cubic CuRhV6 (space group Pm-3, No. 200) | r2SCAN | density of states within about 0.4 eV of the Fermi level: 0.996 states/eV per atom
BeTl2GeTe4 (space group I-42m), (001) surface, 9.8 Å film | HSEsol | ionization energy: 5.16 eV
Ge8S3Se4Te (space group Pm), neutral Ge vacancy (site 4 of 8), 32-atom cell, from the pure elements | rev-vdW-DF2 (remark: doubtful: it includes the strain energy of another functional's geometry) | defect formation energy: 1.23 eV
(010)-oriented orthorhombic Cd2STe surface (space group Pmc21, No. 26), film 15.0 angstroms in thickness | HSE06 | surface energy: 0.25 J/m2
triclinic Cd3K3OCl8 (space group P1, No. 1), large pair separation | PBEsol | shortest distance between the two O atoms: 4.047 Å
trigonal Hf3S2SeTe3 (space group P31m, No. 157) | LDA (remark: doubtful: it includes the strain energy of another functional's geometry) | energy of formation: -1.17 eV/atom
orthorhombic Nb5Si3 (space group Fmmm, No. 69), lithium atom occupying a silicon lattice site (Li_Si) (site 2 of 3), 1-in-12 replacement | PBEsol (remark: doubtful) | substitution energy: 2.80 eV
Ti2Se3 (space group R-3c), (10-11) surface, 7.8 Å film | r2SCAN | mean distance to the nearest neighbour: 2.415 Å | distance between the film's outermost nuclei: 7.641 Å | shortest distance between two atoms: 2.369 Å
(100)-oriented tetragonal NiHfSi2 surface (space group P4/nmm, No. 129), film 14.6 angstroms in thickness | HSE06 | computed band gap: 0.00 eV
rhombohedral BSe (space group R-3m, No. 166), freestanding sheet, 1-layer | HSE06+D3(BJ) | computed smallest direct gap: 4.348 eV
NaCl-type CeO, neutral oxygen monovacancy (V_O), 32-site supercell, μ_Ce at the Ce-rich limit | SevenNet-l3i5 (machine-learned potential) | defect formation energy: 0.93 eV
monoclinic Ag2PrLaO5 (space group Cm, No. 8) | PBEsol | volume: 14.2 Å³/atom
(010)-oriented double perovskite WNiCa2O6 surface, film 11.0 angstroms in thickness | CHGNet 0.3.0 (machine-learned potential) | surface energy: 1.01 J/m2
Ag2CdGeS4 (space group Pmn21), Bi substituting for Cd, 1 in 4 | LDA | net spin moment of the cell: 0.960 μB | largest spin moment on one atom: 0.470 μB
rhombohedral LaOH (space group R-3m, No. 166) | HSE06 | computed band gap: 4.14 eV
(001)-oriented orthorhombic Al4GaN5 surface (space group Immm, No. 71), film 7.2 angstroms in thickness | LAK | electron affinity: 3.54 eV
tetragonal CuBaAsS4 (space group I-4, No. 82), selenium atom occupying a sulfur lattice site (Se_S), with 6.25% selenium | r2SCAN | lattice constant a: 6.904 Å | lattice constant c: 8.013 Å | mean distance from the doped site to its 2 nearest neighbours: 2.381 Å | change in volume per atom: 0.885 %
(110)-oriented cubic AuPdCa2 surface (space group Fm-3m, No. 225), film 7.5 angstroms in thickness | HISS+SOC (remark: doubtful: it includes the strain energy of another functional's geometry) | surface energy: 0.68 J/m2
rhombohedral CdCsN3O6 (space group R3, No. 146), neutral nitrogen monovacancy (V_N), 33-atom supercell, referenced to the pure elements | PBEsol | defect formation energy: 1.54 eV
orthorhombic AlGa3Ag4Ba2 (space group C222, No. 21), copper atom occupying a silver lattice site (Cu_Ag) (site 1 of 3), 1-in-12 replacement | PBEsol | density of states within about 0.4 eV of the Fermi level: 0.575 states/eV per atom
orthorhombic CuAg5Sc6 (space group Immm, No. 71) | PBEsol | density of states within about 0.4 eV of the Fermi level: 0.963 states/eV per atom
La2ScGe2 (space group P4/mbm), neutral La interstitial, 30-atom cell | LDA | density of states within about 0.4 eV of the Fermi level: 0.889 states/eV per atom
Al2PAs (space group P-6m2) | PBEsol | lattice constant a: 3.636 Å | lattice constant c: 5.908 Å | density: 3.924 g/cm³ | mean distance to the nearest neighbour: 2.553 Å | shortest distance between two atoms: 2.538 Å
La2Ir4InGa3 (space group P-4m2) | r2SCAN | energy of formation: -0.75 eV/atom